Computed values

At the r2SCAN+rVV10 level, a (010)-oriented surface of Zr12CsSi12Te8Se4Br (Cmmm, #65) shows a surface energy of 0.17 J/m2.
At the DFT-r2SCAN level, a (102)-oriented surface of ordered HfGa0.5Al0.5 (Amm2, #38) shows a surface energy of 1.97 J/m2.
At the DFT-r2SCAN level, a (0001)-oriented surface of AlRe2Ti3B4 (P63/mmc, #194) shows a surface energy of 2.47 J/m2.
At the DFT-PBEsol level, the (0001) surface of Zr3Mo2Ga3B (P63/mcm) shows a surface energy of 2.43 J/m2.